Calculated properties

Formula, Space group, Theory, Remark, Result, experiment
rhombohedral Ge3Pb11, R3m, PBEsol, -, "near-Fermi-level density of states (DOS, window half-width ≈ 0.4 eV) 0.302 states/eV per atom", -
SrAl2O4, P21, MACE-MPA-0 (machine-learned potential), -, ΔEf -3.21 eV atom⁻¹, formation enthalpy -2338.9 kJ/mol (298 K)
HfTaB4, Pmmm, HSE06, -, atomic volume 9.4 Å³/atom, -
monoclinic MoO2Rb2S2, C2/c, LDA, doubtful: it includes the strain energy of another functional's geometry, ΔEf -1.81 eV atom⁻¹, -